First-principles data

Fe2ThGe2 [I4/mmm] by r²SCAN -> net moment 0.00 μB per atom